Compound	Space group	Case	Functional	Remark	Result
β-trisilicon tetranitride	-	pair made of a hafnium atom occupying a silicon lattice site and an aluminum atom occupying a silicon lattice site (HfSi–AlSi), charge 0, spin 1/2, about Cs symmetry, nucleus: Hf with 5 N at 1.97 to 2.78 Å, part of the defect, 2.02 Å from the atom with the most spin	r2SCAN on HSE06 geometries	-	Voronoi spin population of the atom -0.009 electrons
iridium (Ir)	Fm-3m	Mn impurity on the (111) surface, unreconstructed stepped (332) surface, 12.5 Å wide terraces, close-packed B steps with triangular microfacets, one first-layer Ir at the step bottom replaced by Mn every 8.1 Å along the step	PBEsol	-	height h above the ideal (unrelaxed) step edge -2.16 angstrom; lateral offset from the unrelaxed step edge toward the lower terrace 0.83 angstrom; shortest manganese-iridium distance 2.60 angstrom
α-cristobalite SiO2(101) with 4.9 single silanols per nm²	-	band of the antisymmetric C-H stretch of CH2 bonded to C and N (one mode per cell) at the reacting site after the step O-H* + SiMe3(NEt2) → O-SiMe2(NEt2)* + CH4, 1.6 nm² cell	r2SCAN+rVV10	not checked against measurements; the product may have lower forms	IR band intensity per simulation cell (electric field along the surface normal) 0.0 km/mol
amorphous Ga-Zn mixed oxide with a molar Ga-to-Zn ratio of 2:1	-	Zn atom (with a share of the trapped electrons; neighbours O at 2.06, 2.09 and 2.10 Å; nearest metal Ga at 2.41 Å; 1.31 Å from the defect) at an O vacancy (charge 0; the missing O was bonded to 2 Ga and 1 Zn; nearest metals Zn at 1.3 Å, Ga at 1.6 Å, Ga at 2.8 Å, Ga at 3.2 Å and Ga at 3.5 Å)	HSE06 on r2SCAN geometries	such values missed their lab check; a learned potential made the glass; includes a lasting rearrangement of the glass	C_Q(⁶⁷Zn) -19.4 MHz; electric field gradient asymmetry parameter 0.36
adsorbate-free Mo (110) facet	-	Ta atom (bonded to 4 N, and to Mo of the surface) of intact adsorbed Ta(NtBu)(NEt2)3, adsorbed at an areal density of 0.65/nm²	r2SCAN ΔSCF on r2SCAN+rVV10 geometries	its lab check passed, but had no case like this; its calibration, in a metal, may not carry over; less sure for a transition metal in a compound	BE(Ta 4f7/2) relative to the Fermi edge with single-line experimental calibration 23.39 eV
gas-phase ion-pair formation e⁻ + Bi(NMe2)2 → Bi(NMe2)⁻ + NMe2⁺ (rearranged) + e⁻	-	-	B2GP-PLYP-D3(BJ)//ωB97X-D3(BJ)	not checked against measurements	0 K thermochemical limit for the reaction 6.19 eV
[Cr(H3SiO4)(H2O)5]2+ = [Cr(H3SiO4)(OH)(H2O)4]+ + H+ (aqueous)	-	ligand, in any protonation state: silicate	PBE0-D3(BJ)/SMD//B3LYP-D4 with 12 explicit outer waters	the same calculation in ωB97M-V/SMD missed its lab check; the method's mean absolute error on like measurements is 2.2 log units	−log₁₀ Ka (T = 25 °C) 0.1
diamond cubic elemental silicon	Fd-3m	pair made of copper at an interstitial site and germanium on a lattice site (Cu(i)–Ge(Si)), total magnetic moment 0 μB for q = +1 and 1 μB for q = 0	r2SCAN	depends on the cell's size; this method missed its lab check	(0/1+) defect level above the top of the valence band 0.67 eV; (0/1+) defect level below the bottom of the conduction band 0.11 eV
migration of the F atom deeper into Mo3Si at its Si-terminated (110) surface	-	10.3 at./nm² of adsorbed F (7 per simulation cell), weakest-bound atom migrating from the shallower (≤ 2.15 Å) to the deeper (2.15–4.3 Å) subsurface region, most stable site in each, others as surface spectators	r2SCAN+rVV10 on rescaled rev-vdW-DF2 geometries	not checked against measurements	Ea (overall, without ZPE) 0.04 eV
amorphous In-Zn oxide (In:Zn = 1:3)	-	O atom (bonded to 4 Zn; 2.97 Å from the defect) at an O vacancy (charge +2; the missing O was bonded to 1 In and 3 Zn; nearest metals Zn at 2.2 Å, Zn at 2.4 Å, Zn at 2.4 Å, In at 2.6 Å and Zn at 3.1 Å)	HSE06 on r2SCAN geometries	such values missed their lab check; a learned potential made the glass; the sign means little, as η is near 1	¹⁷O quadrupole coupling C_Q (eQV_zz/h) -1.42 MHz
Si-site Cl at the coincidence heterointerface of CoSi2(111) and cubic (3C) SiC(111) with both surfaces terminated by Si	-	substituting on the most compressed Si site, one solute atom per 1.10 nm², matched at 9:13 surface cells, rotated by 13.9°, SiC strained by 1.5% and 1.5%	r2SCAN	not checked against measurements; an idealized interface, with no sites tried inside the SiC	segregation energy relative to a substitutional site in bulk CoSi2 (negative = favorable segregation) 0.48 eV
am-Ga2O3	-	O atom (bonded to 3 Ga; 2.77 Å from the defect) (the lower in shift of 2 such) at interstitial H (charge -1; as H on metal; nearest metals Ga at 1.6 Å, Ga at 2.5 Å, Ga at 3.0 Å, Ga at 3.2 Å and Ga at 3.3 Å)	r2SCAN	not checked against measurements; a learned potential made the glass; usually not the lowest form at this charge; includes a lasting rearrangement of the glass; without the cell's charged background, about 0.2 eV higher per unit of positive charge; with the core hole its sign may differ	initial-state O 1s binding energy relative to the average for oxygen in the defect-free film 0.12 eV; O 1s binding energy shift in the initial-state approximation, relative to the same atom without the defect -0.27 eV